DFT results

Calculations on Nb2Ba3RaO9 (P321) with DFT (r2SCAN) yield a net magnetic moment μ of 0.00 μ_B/atom. With vdW-DF-cx, we obtain for Bi4GeTe7 (P-3m1) a net magnetic moment μ of 0.00 μ_B/atom. With DFT (r2SCAN), we obtain for CeFe2P2 (I4/mmm) a net magnetic moment μ of 0.06 μ_B/atom. With r2SCAN+rVV10, we obtain for CrCsICl2 (Pnma) a net magnetic moment μ of 0.00 μ_B/atom. Calculations on UThC2 (I41/amd) with DFT (r2SCAN) yield a net magnetic moment μ of 0.00 μ_B/atom. With r2SCANh, we obtain for Ca2NI (P63/mmc) a net magnetic moment μ of 0.00 μ_B/atom. With r2SCAN+rVV10, we obtain for InBi2O2F5 (Cm) a net magnetic moment μ of 0.00 μ_B/atom. Calculations on Nb3RbO6 (P-62m) with DFT (PBE) yield a net magnetic moment μ of 0.00 μ_B/atom. With r2SCAN+U, we obtain for W3Fe2O12 (Pm) a net magnetic moment μ of 0.00 μ_B/atom. With DFT (r2SCAN), we obtain for silver subfluoride (Ag2F) (P-3m1) a net magnetic moment μ of 0.00 μ_B/atom. With r2SCAN+rVV10, we obtain for NbBr3F2 (I-4) a net magnetic moment μ of 0.00 μ_B/atom. Calculations on SiBO3Cl (R-3) with optB86b-vdW yield a net magnetic moment μ of 0.00 μ_B/atom.